With r²SCAN, we obtain for tetragonal Y2RuNi3Si4 (#115) a unit cell dimension a of 3.950 angstrom and a c of 9.632 angstrom.

Calculations on a S substitutional on N (next to 1 In, 2 Sc and 3 Y) in monoclinic Y3Sc3In2N8 (#10) (1 out of 16) with r²SCAN (remark: doubtful) yield a substitution energy E_sub of 0.8 eV.

Calculations on a neutral Ir vacancy (13-fold site) in Ir3Ge (I4/mcm) (32-atom cell) with r2SCAN+D3(BJ)-ATM yield a density of electronic states g(E) within roughly 0.4 eV on either side of the Fermi level of 0.644 states/eV per atom.

With r2SCAN+SOC, we obtain for orthorhombic Zr3SiC (#63) a density of electronic states g(E) within roughly 0.4 eV on either side of the Fermi level of 0.575 states/eV per atom.

With r²SCAN, we obtain for Ag substituting for Rh in Rh2Pd13 (P-1) (1 in 4) (remark: doubtful: the run may have ended in a false, metastable or unconverged electronic or spin state) a density of electronic states g(E) within roughly 0.4 eV on either side of the Fermi level of 1.577 states/eV per atom.

With GGA-PBEsol, we obtain for a (10-10)-oriented hexagonal CoS surface (5.7 Å thick film) a density of electronic states g(E) within roughly 0.2 eV on either side of the Fermi level of 0.972 states/eV per atom.

Calculations on a Pb substitutional on As in tetragonal ScPd4As2 (#136) (1 out of 8) with r2SCAN-L (remark: doubtful: it includes the strain energy of another functional's geometry) yield a substitution energy E_sub of 1.0 eV.

Calculations on In substituting for Ga in Y5Ru2Ga (Fmmm) (1 in 4) with r2SCAN+rVV10 yield a density of electronic states g(E) within roughly 0.4 eV on either side of the Fermi level of 0.712 states/eV per atom.

Calculations on Ag2FeCuAs2O8 (P-4) with HSE06 (remark: doubtful: it relaxed to a cell whose proportions differ from the given one's by over 8%) yield a cell volume per atom of 15 Å³ per atom.

Calculations on a neutral Cu monovacancy (3-fold site) in rhombohedral MnCu2TeO6 (#146) (40-atom simulation cell, with respect to the elemental phases) with LDA (remark: doubtful: it includes the strain energy of another functional's geometry) yield an E_f of 0.5 eV.

With GGA-PBEsol, we obtain for a (0001)-oriented slab of Y3Co2 (~12 Å thick, outermost Y replaced by La) a density of electronic states g(E) within roughly 0.2 eV on either side of the Fermi level of 0.588 states/eV per atom.

With BEEF-vdW, we obtain for a Hf substitutional on Lu in trigonal LuAuAl (#157) (1 out of 9) a density of electronic states g(E) within roughly 0.4 eV on either side of the Fermi level of 0.471 states/eV per atom.

With r²SCAN, we obtain for a Pt substitutional on Ag in tetragonal Y4AgIn (#123) (1 out of 4) a unit cell dimension a of 3.573 angstrom, a c of 13.17 angstrom, a doped-site bond distance d_avg, averaged over the 8 nearest neighbours of 3.040 angstrom and a change in average atomic volume of -0.672 %.

With B1WC, we obtain for Na3TaTe4 (R3m) a computed band-gap energy of 1.6 eV.

With HSE06, we obtain for a Ti substitutional on Cd in chalcopyrite CdGeP2 (1 out of 8) a substitution energy E_sub of -0.5 eV.

Calculations on trigonal HfTi4NbN6 (#156) with r²SCAN yield a unit cell dimension a of 3.049 angstrom and a c of 14.99 angstrom.